First-principles data

compound  symmetry  system  method  surface formation energy [J m-2]
orthorhombic Zn5Al3 (010) surface  Cmmm  half a plane of Zn2Al2 termination above Zn3Al  r2SCAN meta-GGA  1.13